{"compound": "GaAlAs₂:Zn (P-4m2, 12.5% of Ga sites, [Zn] = 1.4×10²¹ cm⁻³)", "system": "periodically doped ordered alloy, neutral impurities, r2SCAN cell parameters from before doping, excluding SOC", "method": "TASK on r²SCAN geometries", "remark": "not checked against measurements", "Fermi level below the valence band edge (undoped host with as many holes in jellium) [eV]": 0.294}
{"compound": "GaP (F-43m) with C on 1.56% of the P sites (3.9×10²⁰ cm⁻³)", "system": "periodic array of neutral dopants, at the undoped r2SCAN lattice, no spin-orbit coupling", "method": "TASK on r²SCAN geometries", "remark": "not checked against measurements", "Fermi level below the valence band edge (undoped host with as many holes in rigid bands) [eV]": 0.145, "density of states at the Fermi level (undoped host with as many holes in rigid bands) [per eV per cm³]": 4e+21}
{"compound": "F-43m InSb host with tin incorporated at 3.12% of the antimony lattice positions (4.5×10²⁰ cm⁻³)", "system": "neutral dopants in a periodic supercell, lattice constants fixed at the undoped r2SCAN+rVV10 values, without SOC", "method": "HSE06 on r²SCAN geometries", "remark": "not checked against measurements", "Fermi level below the valence band edge [eV]": 0.196, "Fermi level below the conduction band edge [eV]": 0.473}